Simulation summary

Within r²SCAN, tetragonal Mg2Ir3PtSn4 (P-4m2) is found to have a field gradient Vzz (Pt) of 22.8 ×10²¹ V/m² and a field gradient's asymmetry (Pt) of 0.00. Within r²SCAN, orthorhombic Y2RhPt (Pmc2_1) is found to have a field gradient Vzz (Pt) of 16.7 ×10²¹ V/m² and a field gradient's asymmetry (Pt) of 0.30. tetragonal Cs2OsCl4F2 (I4/mmm) was studied in r2SCAN+rVV10, where its field gradient Vzz (Os) equals 26.6 ×10²¹ V/m² and its field gradient's asymmetry (Os) equals 0.00. monoclinic Sr3AuZn3 (C2/m) was studied in r²SCAN, where its field gradient Vzz (Au) equals 23.8 ×10²¹ V/m², its field gradient's asymmetry (Au) equals 0.15, its quadrupole coupling size (Au) equals 315 MHz and its highest NQR line (Au) equals 158 MHz.